DFT results

first intermediate in the aqueous cleavage of the Si-Si bond of SiH(OH)-Si on an edge of a ten-atom cage cut from silicon and capped with H, as on a (100) face (a cluster model of silicon) by F⁻ with NH4⁺, 3 further explicit waters, etchant at 1 mol/L, its parts already together, associative path; at this point: adduct by ωB97M-V/SMD//B3LYP-D4 => Si-Si WBO (bond to leaving group) 0.92, q$_{IAO}$(central Si) 0.84 e, intrinsic atomic orbital (IAO) charge of the departing silicon -0.01 e, Wiberg bond order (WBO) of the new silicon–fluorine bond 0.30
amorphous 2:1:3 indium-gallium-zinc oxide, O atom (neighbours Ga at 1.84 Å (which has 4 O), Zn at 1.87 Å (4 O), In at 2.19 Å (6 O); 2.65 Å from the defect) at an O vacancy (charge +2; the missing O was bonded to 2 In and 1 Zn; nearest metals In at 2.3 Å, In at 2.5 Å, Zn at 2.8 Å, Ga at 2.9 Å and Ga at 3.0 Å), spectrum broadened by 1 eV, photon energies calibrated using the experimental ZnO peak by r2SCAN with half a core hole (remark: not checked against measurements; a learned potential made the glass) => O K-edge XAS peak cross-section (1st of 3 peaks) 0.93 Mb, cross section at the 2nd of 3 maxima in the O K-edge NEXAFS 1.11 Mb, O K-edge XANES intensity at the top of peak 3 of 3 (as a cross section) 0.48 Mb
the aqueous cleavage of the Ga-N bond of Ga(OH)F(H2O)-NHGa(OH)2(H2O) (a cluster model of GaN) by HF2⁻, 3 further explicit waters, etchant at 1 mol/L, a path on which the metal first binds the new group by B3LYP-D4/C-PCM (remark: this method missed its lab check; the metal has fewer neighbors than in many solids, so may react far more easily than its film; the metal may hold too few waters; ωB97M-V's barriers on metals are below measured ones; forms with a further bridge, which can be much lower, were left out) => free-energy increase ΔG at 25 °C between the two states identified by ωB97M-V as setting the barrier 61.7 kJ/mol
rearranged form of amorphous Al2O3 with OH, then modified (OH replaced by Br: 0.9 per nm²), recoil ejection of Br from the surface, kick along the outward normal to the Br atom, which has 1 Br-Al bond to the surface and lies 0.55 Å below the highest atom, 1.11 nm² cell at 0 K, one trajectory after a recoil of 6.992 eV by r2SCAN molecular dynamics (remark: the fragment may still share charge with the slab where its flight was stopped; a learned potential made the glass) => PE gain (t = 113.8 fs) 4.23 eV, PE gain (t = 134.8 fs) 4.38 eV